Within WC, beta-lanthanum metal is found to have a DOS near E_F (about ±0.2 eV) of 1.786 states/eV per atom and a mean Fermi speed of 4.509 10⁵ m/s. ordered Ta0.5Nb0.5C (P-6m2) (20 GPa) was studied in r2SCAN meta-GGA, where its DOS near E_F (about ±0.2 eV) equals 0.395 states/eV per atom and its mean Fermi speed equals 6.591 10⁵ m/s.